DFT results

Y2Si (yttrium silicide) in No. 139 | r²SCAN | calculated E_gap: 0.00 eV
Mg4OSe3 in Pmn21 | HSE | calculated E_gap: 3.10 eV
zinc-blende gallium monoarsenide in No. 216 | r²SCAN+rVV10 | calculated E_gap: 1.03 eV; vs experiment: band gap = 1.43 eV (bulk)
Y2CuAl3 intermetallic in No. 166 | r²SCAN | calculated E_gap: 0.00 eV